DFT results

| Crystal | Space group | Functional | Remark | Result |
|---|---|---|---|---|
| In₅Cr₃O₁₂ | I2₁3 | r2SCAN+U | - | volume 11.9 Å³/atom |
| ScBe₂C₂ | I4/mmm | DFT (r2SCAN) | - | formation energy -0.19 eV/atom |
| La₂MoO₆ | I4̄2m | r2SCAN+D4 | - | lowest optical vibration 46 cm⁻¹; highest vibration at Γ, with the longitudinal shift 972 cm⁻¹; total width of the hyperbolic ranges 414 cm⁻¹ |
| LaB₂O₄Cl | P1̄ | DFT (r2SCAN) | without LO-TO splitting | highest zone-center phonon 1462 cm-1 |